Computed values

- tetragonal Zr2RuGa8 [P4/mmm, no. 123], neutral ruthenium-on-zirconium antisite defect (RuZr), calculated in a cell of 44 atoms: DFT-r2SCAN average nearest-neighbor outward relaxation at the defect site -0.089 Å, maximum host-atom displacement 0.141 Å
- trigonal Cs3Cl2Br [P-3m1, no. 164], selenium dopant on a bromine site (SeBr), 1 out of 4: DFT-r2SCAN (remark: doubtful) highest spin moment of any atom 0.872 Bohr magnetons
- TiMn2O6 [P-31m], (10-10) surface, 4.1 Å film: DFT-r2SCAN (remark: not the ground state) E_vac − E_F 5.9 eV
- orthorhombic Ta5Rh [Cmmm, no. 65], (010) slab, slab thickness = 6.8 Å: DFT-HSE06 calculated band-gap energy 0.0 eV